## pašavaite (Pd3Pb2Te2)
HSEsol results
average DOS within approximately ±0.4 eV of the Fermi level: 0.247 states/eV per atom

## Pd5Te(010) surface [C2/m], 7.9 Å film
HSE06 results
average DOS within approximately ±0.2 eV of the Fermi level: 0.434 states/eV per atom

## Ta2Ru3IrAl2(110) surface [P4mm], 6.5 Å film
PBEsol results
surface energy γ: 2.42 J/m2

## MoPt2Ge3 [Pmc21], (010) surface, 9.3 Å film
HSE06 results
average DOS within approximately ±0.2 eV of the Fermi level: 0.364 states/eV per atom

## ZrTaSi(100) surface [P4/nmm], 3.8 Å film
PBEsol results
surface energy γ: 2.53 J/m2

## RbNbAsO5Cl(100) surface [P4/nmm], 13.4 Å film
HSE06 results
electron affinity χ: 3.64 eV

## Ti2CrCoPt2Al2 [P-4m2], neutral Al-on-Cr antisite, 32-atom cell
PBEsol results
average DOS within approximately ±0.4 eV of the Fermi level: 0.574 states/eV per atom
spin polarization near EF: -5.74 %
total spin magnetic moment of the cell: 4.862 Bohr magnetons
largest atomic spin magnetic moment: 1.096 Bohr magnetons

## infinite-layer barium cuprate, neutral vacancy on the Cu sublattice, 32-atom cell, from the pure elements
SevenNet-0 (machine-learned potential) results
ΔEf: 0.80 eV